| crystal | system | theory | remark | result |
|---|---|---|---|---|
| CH2C(O)CHC(O)O(a) → CH2C(O)CHCO(a) + O(a) on the Cu(111) facet | - | optB88-vdW//rev-vdW-DF2 | the same calculation in rev-vdW-DF2 missed its lab check | activation barrier relative to the adsorbed reactant 1.04 eV |
| surface step CH3CH2CH2CH2(ads) → CH3CH2CH2CH(ads) + H(ads) on CsCl-structured RuSi(110) with mixed Ru/Si termination | - | rev-vdW-DF2 | this method missed its lab check | activation barrier relative to the adsorbed reactant 0.77 eV |
| the reaction RhH(PF3)* → Rh(PF3)* + H* on Rh(111) | - | RPBE//rev-vdW-DF2 | a ligand is bound by another atom than usual; the top lies below the separated reactants or products | activation barrier relative to the adsorbed reactant -0.02 eV |
| CHC(a) → C2(a) + H(a) on the Ir(211) facet | - | optB88-vdW//rev-vdW-DF2 | the same calculation in rev-vdW-DF2 missed its lab check | activation barrier relative to the adsorbed reactant 1.13 eV |
| the reaction Al(CH3CH(CH2)CH3)2Cl* → Al(CH3CH(CH2)CH3)Cl* + CH3CH(CH2)CH3* on Al-terminated θ-CuAl2(001) | - | rev-vdW-DF2 | this method missed its lab check | activation barrier relative to the adsorbed reactant 0.52 eV; saddle-point energy with respect to the gaseous reactant -1.11 eV |
| the reaction AlH(CH3)2Cl* → AlH(CH3)Cl* + CH3* on Al-terminated Al3Ti(110) | - | RPBE//rev-vdW-DF2 | the saddle is mainly another motion than the bond's breaking | activation barrier relative to the adsorbed reactant 0.27 eV |
| the reaction cyclo[C(CHC)CCCHCH]* → CCHCHC(C)CHC* on Ru(0001) | - | optB88-vdW//rev-vdW-DF2 | the same calculation in rev-vdW-DF2 missed its lab check | activation barrier relative to the adsorbed reactant 0.35 eV |
| cyclo[CH(SiI2)CHCHCHCH]* → Cp(ads) + SiI2* on the Si-terminated (10-12) surface of NbSi2 | - | r2SCAN+rVV10//rev-vdW-DF2 | the same calculation in rev-vdW-DF2 missed its lab check; a bond is so stretched that an adsorbate may be little more than its pieces; further bonds break past the saddle | activation barrier relative to the adsorbed reactant 1.27 eV |
| H2* → 2 H* on CO-precovered Mo(110) (12.5 CO/nm²) | 1.12 nm² cell | optB88-vdW//rev-vdW-DF2 | the same calculation in rev-vdW-DF2 missed its lab check on clean surfaces' barriers | activation barrier relative to the adsorbed reactant 0.98 eV; reverse activation energy relative to the separately adsorbed products 1.12 eV; saddle-point energy with respect to the gaseous reactant 0.92 eV |
| F loss from SiF4* to give SiF3* and F* on the Si-terminated (112) facet of tetragonal-phase MoSi2 already covered by 14.5 F adatoms per nm² | 1.24 nm² cell | rev-vdW-DF2 | this method missed its lab check on clean surfaces' barriers; the surface itself rearranges; the layer rearranges into a lower form than its reference; the layer has a lower arrangement that the search missed; counts from the reactant's rearranged layer; the top may be too high, as its layer is in a higher form than the reactant's; may include a further rebuilding of the surface; only an estimate, as no saddle converged | activation barrier relative to the adsorbed reactant 3.35 eV |
| reaction C2H6* → 2 CH3* on Al-terminated γ-TiAl(110) | - | RPBE//rev-vdW-DF2 | - | activation barrier relative to the adsorbed reactant 3.06 eV; saddle-point energy with respect to the gaseous reactant 3.13 eV |
| reaction CoCp(CO)* → Co(CO)* + (Cp)* on Al/Co-terminated CoAl(110) | - | optB88-vdW//rev-vdW-DF2 | the same calculation in rev-vdW-DF2 missed its lab check; DFT didn't follow the whole path | activation barrier relative to the adsorbed reactant 1.32 eV |
| splitting of CHCHCH* into C2H2* and CH* on the CoSi2(111) surface with silicon as the outermost layer | - | optB88-vdW//rev-vdW-DF2 | the same calculation in rev-vdW-DF2 missed its lab check | activation barrier relative to the adsorbed reactant 1.34 eV |
| Ti(CH3)(NH3)Cl3* → Ti(CH3)Cl3* + NH3* on N/Ti-terminated TiN(100) | - | rev-vdW-DF2 | this method missed its lab check; only an estimate, as no saddle converged | activation barrier relative to the adsorbed reactant 0.74 eV |
| reaction Ta(N(CH3)2)5(NH)* → Ta(N(CH3)2)5* + NH* on N-terminated ε-TaN(10-11) | - | RPBE//rev-vdW-DF2 | - | activation barrier relative to the adsorbed reactant 0.29 eV |
| CHC(a) → C2(a) + H(a) on the Co(0001) facet | - | r2SCAN+rVV10//rev-vdW-DF2 | the same calculation in rev-vdW-DF2 missed its lab check | activation barrier relative to the adsorbed reactant 1.28 eV |
| *SiI2 → *SiI + *I on t-WSi2(112) (tetragonal phase, Si-terminated) | - | RPBE//rev-vdW-DF2 | a pose with a barely broken bond is lower; the saddle is mainly another motion than the bond's breaking | activation barrier relative to the adsorbed reactant 0.06 eV |
| Mo(NH2)Cl2* → Mo(NH)Cl2* + H* on the Mo/N-terminated β-Mo2N(001) surface | - | optB88-vdW//rev-vdW-DF2 | the same calculation in rev-vdW-DF2 missed its lab check | activation barrier relative to the adsorbed reactant 1.65 eV |
| CH3NH2(ads) → CH3NH(ads) + H(ads) on Si-terminated IrSi(011) (axes b < a < c) | - | rev-vdW-DF2 | this method missed its lab check | activation barrier relative to the adsorbed reactant 0.75 eV; saddle-point energy with respect to the gaseous reactant -0.82 eV |
| the reaction CH3CH(CH2)NCHCNCCH2* → CH3CH(CH2)NCHCNC* + CH2* on Ni-terminated δ-Ni2Si(100) (axes b < a < c) | - | RPBE//rev-vdW-DF2 | - | activation barrier relative to the adsorbed reactant 1.64 eV |
| reaction Hacac* → acac* + H* on Al-terminated RuAl(100) | Hacac: acetylacetone (enol), acac: acetylacetonate | rev-vdW-DF2 | this method missed its lab check | activation barrier relative to the adsorbed reactant 1.16 eV; saddle-point energy with respect to the gaseous reactant -1.46 eV |
| H elimination from the CH3CH(CH2)CH3 ligand of Ta(CH3CH(CH2)CH3)F4* to give Ta(CH3C(CH2)CH3)F4* and H* on Al-terminated Al3Ta(110) | - | rev-vdW-DF2 | this method missed its lab check; the barrier may be too low, as DFT didn't follow the whole path | activation barrier relative to the adsorbed reactant 0.51 eV |
| AlCl4* dissociation to AlCl3* + Cl* on the RhAl(110) surface exposing both Al and Rh | - | RPBE//rev-vdW-DF2 | - | activation barrier relative to the adsorbed reactant 0.60 eV |
| Cl-elimination step SiCl3OCH(CH2N(CH3)2)(CH3)(ad) → SiCl2OCH(CH2N(CH3)2)(CH3)(ad) + Cl(ad) on the Ni/Si termination of NiSi(111) | - | RPBE//rev-vdW-DF2 | it probably has a faster way to split; the reactant is unbound in this method, so this means little | activation barrier relative to the adsorbed reactant 1.25 eV |
| PtI* → Pt* + I* on the Si-terminated PtSi(011) surface (b < a < c setting) | - | r2SCAN+rVV10//rev-vdW-DF2 | the same calculation in rev-vdW-DF2 missed its lab check | activation barrier relative to the adsorbed reactant 0.20 eV |
| the reaction SiBr2Cl2* → SiBrCl2* + Br* on Si-terminated TiSi(210) (axes b < c < a) | - | optB88-vdW//rev-vdW-DF2 | the same calculation in rev-vdW-DF2 missed its lab check; the saddle is mainly another motion than the bond's breaking | activation barrier relative to the adsorbed reactant 0.18 eV; saddle-point energy with respect to the gaseous reactant -0.64 eV |
| the reaction BF* → B* + F* on W(110) | - | optB88-vdW//rev-vdW-DF2 | the same calculation in rev-vdW-DF2 missed its lab check | activation barrier relative to the adsorbed reactant 1.36 eV |
| CCC* → C2* + C* on Si-terminated Mo3Si(110) | - | optB88-vdW//rev-vdW-DF2 | the same calculation in rev-vdW-DF2 missed its lab check | activation barrier relative to the adsorbed reactant 1.29 eV |
| reaction CH2CHC* → CHCHC* + H* on Si-terminated ZrSi2(021) (axes c < a < b) | - | RPBE//rev-vdW-DF2 | - | activation barrier relative to the adsorbed reactant 1.07 eV |
| F–P bond scission of PF* to F* + P* over the Si termination of NiSi2(111) | - | RPBE//rev-vdW-DF2 | - | activation barrier relative to the adsorbed reactant 0.46 eV |
| the reaction CCCCC* → CCC* + C2* on Si-terminated TaSi2(10-12) | - | RPBE//rev-vdW-DF2 | the surface itself rearranges | activation barrier relative to the adsorbed reactant 0.98 eV |